DFT results

1. bare Si(100) in the p(2×2) buckled-dimer reconstruction, Cl atom (in Cl5Si2; bonded to Si; Cl-Si 2.07 Å; one of 4 alike) of reacted Si2Cl6 (split into Cl5Si2 (on Si) and Cl (on Si)), at a coverage of 0.85/nm²: r2SCAN+rVV10 (remark: other products may be lower) height above the adsorbate-free surface's top heavy atom 1.6 Å
2. hydroxylated monoclinic HfO2(-111), with 2.3 terminal OH and 2.3 bridging OH per nm², C atom (in C5MoO5; bonded to O and Mo; C-O 1.14 Å, C-Mo 2.08 Å; one of 4 alike) of the adsorbed product of the step Mo(CO)6 → Mo(CO)5* + CO, coverage 0.76 per nm²: r2SCAN+rVV10 (remark: the product may have lower forms) height above the adsorbate-free surface's top heavy atom 2.2 Å
3. pristine TiN(100), O atom (in C8H10O2Ru; bonded to C, and to Ti of the surface; O-C 1.19 Å, O-surface Ti 2.24 Å) of the adsorbed product of the step Ru(dmbd)(CO)3 → Ru(dmbd)(CO)2* + CO* (dmbd = 2,3-dimethylbutadiene), at a coverage of 0.86/nm²: r2SCAN+rVV10 (remark: the product may have lower forms) height above the adsorbate-free surface's top heavy atom 2.2 Å
4. Si0.5Ge0.5(100)-(2×1) with the dangling bond of every dimer atom saturated by one H, F atom (in C4F6; bonded to C; F-C 1.37 Å; one of 3 alike) of reacted hexafluorobutadiene (inserted into a surface Ge-Si bond), at a coverage of 0.82/nm²: r2SCAN+rVV10 (remark: one random arrangement of the alloy; other products may be lower) height above the adsorbate-free surface's top heavy atom 2.4 Å
5. F/a-Al2O3 at 7.2 F atoms nm⁻², Xe atom (no bond to the surface) of reacted XeF2 (split into Xe (with no bond to the surface) and 2 × F (on Al)), at a coverage of 0.90/nm²: r2SCAN+rVV10 (remark: one small patch, and a learned potential made the glass; the surface is metastable, as it has a lower form; other products may be lower) height above the adsorbate-free surface's top heavy atom 0.9 Å
6. pristine MgO(100), O atom (bonded to Mo, and to Mg of the surface; O-Mo 1.72 Å, O-surface Mg 2.13 Å) of intact adsorbed MoO2Cl2, at a coverage of 0.71/nm²: r2SCAN+rVV10 (remark: a bond of the surface opens) height above the adsorbate-free surface's top heavy atom 2.2 Å
7. Mo(110) (clean surface), Cl atom (in Cl3Ti; bonded to Ti, and to 2 Mo of the surface; Cl-Ti 2.48 Å, Cl-surface Mo 2.61 Å) of the adsorbed product of the step TiCl4 → TiCl3* + Cl*, at a coverage of 0.89/nm²: r2SCAN+rVV10 (remark: the product may have lower forms) height above the adsorbate-free surface's top heavy atom 2.2 Å
8. pristine CoSi2(111) terminated by a complete Si–Co–Si triple layer, C atom (in C4CoO4; bonded to O and Co; C-O 1.14 Å, C-Co 1.78 Å; one of 4 alike) of reacted Co2(CO)8 (split into 2 × C4CoO4 (on Co and Si)), at a coverage of 0.91/nm²: r2SCAN+rVV10 (remark: other products may be lower) height above the adsorbate-free surface's top heavy atom 3.5 Å
9. AlN(0001), with NH2 on three in four of the top Al atoms and NH3 on the rest, Xe atom (no bond to the surface) of reacted XeF2 (split into Xe (with no bond to the surface), F (with no bond to the surface) and F (on Al)), coverage 1.00 per nm²: r2SCAN+rVV10 (remark: the slab has an unscreened polarization field; other products may be lower) height above the adsorbate-free surface's top heavy atom 3.2 Å
10. α-cristobalite SiO2(101) with 4.9 single silanols per nm², Hf atom (in C2H5Cl2HfO2; bonded to 2 O and 2 Cl, and to 2 O of the surface) of the adsorbed product of the step O-HfCl3* + glycol → O-HfCl2(OCH2CH2OH)* + HCl (earlier: HfCl4 binds at O-H and loses Cl as HCl), coverage 0.61 per nm²: r2SCAN+rVV10 (remark: the product may have lower forms) height above the adsorbate-free surface's top heavy atom 1.3 Å
11. Ru(0001), with a quarter layer of O in hcp hollows (2×2), Cl atom (in Cl4Si2; bonded to Si, and to Ru of the surface; Cl-Si 2.21 Å, Cl-surface Ru 2.53 Å) of reacted Si2Cl6 (split into Cl4Si2 (on O and Ru) and 2 × Cl (on Ru)), coverage 0.99 per nm²: r2SCAN+rVV10 (remark: other products may be lower) height above the adsorbate-free surface's top heavy atom 1.3 Å
12. Ir(111) with a quarter monolayer of O adsorbed at fcc hollows in a (2×2) pattern, O atom (in C10H10Co2O4; bonded to C; O-C 1.15 Å; one of 2 alike) of reacted dicobalt hexacarbonyl tert-butylacetylene (split into C10H10Co2O4 (on Ir), CO (on Ir and O) and CO2 (with O from the slab, with no bond to the surface)), at a coverage of 0.98/nm²: r2SCAN+rVV10 (remark: other products may be lower) height above the adsorbate-free surface's top heavy atom 2.2 Å